Simulation summary

A surface Ru atom (bonded to 9 Ru, and to 2 C of the adsorbate; level with the adsorbate-free surface's top heavy atom; one of 2 alike) beside intact adsorbed pyridine on bare Ru(0001) (coverage 0.99 per nm²) was studied in r2SCAN ΔSCF on r2SCAN+rVV10 geometries (remark: its lab check passed, but had no case like this), where its binding energy Eb of the ruthenium 3d5/2 level with respect to the Fermi energy after calibration to one experimental line equals 279.73 eV, its EB(Ru 3d5/2) − EB(substrate Ru 3d5/2) equals -0.27 eV, its Ru 3d5/2 initial-state shift vs. the substrate line equals -0.26 eV and its final-state term of ΔEB(Ru 3d5/2) relative to the substrate peak equals -0.01 eV.